rhombohedral AuAg3 (space group R-3m) / BLYP (remark: doubtful: it includes the strain energy of another functional's geometry) / E_f: 0.10 eV/atom
orthorhombic Ga2Al2AsP3 (space group Fmm2) / PBE / E_f: -0.50 eV/atom
CsNa2BO3 (space group Pmmn), (100) surface, 14.7 Å film / PBE+D3(BJ) (remark: doubtful: it includes the strain energy of another functional's geometry) / surface formation energy: 0.83 J m⁻²
Pt2Mo-type VNi2 (space group Immm), (100) surface, 6.2 Å film / r²SCAN / average DOS within approximately ±0.2 eV of the Fermi level: 1.103 states/eV per atom
Ge2SnSiO8 (space group Immm) / SevenNet-l3i5+D3(BJ) (machine-learned potential) / B_0: 209 GPa
GeLuScTiO6 (space group R3) / optB88-vdW / energy relative to the composition-weighted average of GeSc2TiO6 and GeLu2TiO6 in their R3 forms: -8.787 meV/atom
tetragonal LiFeAs(100) (space group P4/nmm), 5.7 Å thick film / revPBE / net magnetic moment μ: 0.63 Bohr magnetons per atom
orthorhombic ordered Mg0.25Zn0.75O(010) (space group Amm2), 11.9 Å thick film / PBE / CBM depth below vacuum: 5.78 eV
tetragonal MoGaAs(100) (space group I4mm), 6.6 Å thick film / PBEsol / work function: 4.49 eV
rhombohedral CoAl(10-10) (space group R-3m), 5.4 Å thick film / PBE / net magnetic moment μ: 0.41 Bohr magnetons per atom
monoclinic Cd2Zn2S3Se (space group Pm), neutral Se interstitial (Se(i)), supercell of 32 atoms / LDA / computed maximum bandgap in the neighbourhood of the Fermi energy: 0.917 eV / computed HOMO-LUMO energy gap ΔE_HL: 0.917 eV
cubic Zn4SnSiO8 (space group F-43m) / PBEsol / computed band gap: 1.34 eV
SrPtSi (space group P213), (001) surface, 6.5 Å film / PBEsol / work function: 3.52 eV
trigonal ordered GaTe0.75Se0.25 (space group P-3m1), Sb replacing Te (SbTe) (site 3 of 3), 1 out of 18 / r²SCAN+rVV10 (remark: doubtful: it includes the strain energy of another functional's geometry) / substitution energy E_sub: 1.23 eV
AgCuS (space group Cmcm), (100) surface, 7.8 Å film / PET-OMAD-S+D3(BJ) (machine-learned potential) / surface formation energy: 0.73 J m⁻²
rhombohedral CuZnSe2(11-20) (space group R3m), 3.9 Å thick film / PBEsol / surface formation energy: 0.44 J m⁻²
face-centered cubic Ag, substitutional Cu (CuAg), 1 out of 27 / PBE (remark: doubtful) / average DOS within approximately ±0.4 eV of the Fermi level: 0.269 states/eV per atom
trigonal ordered Si0.5Ge0.5 (space group P3m1), neutral Ge interstitial (Ge(i)), Ge-rich limit, 24-atom supercell under +1.5% (0001) biaxial strain ({111} of the parent cubic lattice) / PBE (remark: doubtful: it includes the strain energy of another functional's geometry) / defect formation energy: 3.38 eV
monoclinic ordered CdSe0.4Te0.6 (space group Cm), Bi replacing Te (BiTe) (site 1 of 3), 1 out of 9 / PBE / length of lattice vector a: 7.864 Å / b-axis length: 4.544 Å / c-axis length: 18.89 Å / average distance from the dopant site to its 4 nearest neighbors: 2.861 Å / relative change in mean atomic volume: 0.486 %
trigonal SrGa2H2(11-20) (space group P-3m1), 8.9 Å thick film / PBE / work function: 3.64 eV
tetragonal Pd5InAs (space group P4/mmm) / PBEsol / average DOS within approximately ±0.4 eV of the Fermi level: 0.214 states/eV per atom
orthorhombic Cs2PbSnI3Cl3 (space group Pmmm) / PET-OMat-S (machine-learned potential) / E_f: -1.35 eV/atom
trigonal HfZr2CN2 (space group P3m1), neutral vacant C site (VC), pure-element reservoirs, 24-atom supercell / PBEsol / defect formation energy: 1.74 eV
Si3C (space group R-3m), neutral Si vacancy (next to 4 Si), 32-atom cell / PBEsol / average DOS within approximately ±0.4 eV of the Fermi level: 0.208 states/eV per atom